DFT-LDA predicts that Fe2Mn3Pt [P-3m1] (-2.4% biaxial strain parallel to (0001)) has a theoretical band gap of 0.00 eV. HSE06 hybrid DFT gives SnPb4Se5 [R-3m] (-1.2% uniaxial strain along [1-100]) a theoretical band gap of 0.44 eV. r2SCAN meta-GGA predicts that SbAlO3 [R3m] has a theoretical band gap of 3.55 eV. HSE06+D3(BJ) predicts that As4S3Se2 [C2/c] (-2.4% uniaxial strain parallel to [100]) has a theoretical band gap of 1.29 eV. HSE12 gives AuGa2Ta [P4/mmm] a theoretical band gap of 0.00 eV. DFT (PBEsol) gives AsGa7Sb6 [I-4m2] (cell parameters taken from In7AsSb6) a theoretical band gap of 0.00 eV. PBEsol+DMFT gives Au2PdSn4 [R-3m] a theoretical band gap of 0.00 eV. HSE06 hybrid DFT predicts that CuNCO [Cm] has a theoretical band gap of 3.94 eV. SG4 predicts that PbRb2Se4Sn2 [C2/m] has a theoretical band gap of 0.62 eV. DFT (PBEsol) predicts that Cs2IrCl4IBr [I4mm] has a theoretical band gap of 0.00 eV. SCAN+rVV10 gives C18H10Cl2O2Se2 [P-1] (pressure: 1 GPa) a theoretical band gap of 1.23 eV. HSE06+D3 gives C7H8S [P2_1] (pressure: 6 GPa) a theoretical band gap of 4.42 eV. In the lab, VC (NaCl type, Fm-3m) shows a band gap of 0 eV (a metal, no gap). vdW-DF gives VC [P63/mmc] (started as wurtzite) a theoretical band gap of 0.00 eV. HSE06 hybrid DFT gives Mn5Pt [Cmmm] (+1.12% shear strain between [001] and [100]) a theoretical band gap of 0.00 eV. B3PW91 predicts that Lu2NbO8Ta [P-1] has a theoretical band gap of 5.41 eV. r2SCAN meta-GGA predicts that Li2ZnBr2I2 [P1] has a theoretical band gap of 4.02 eV.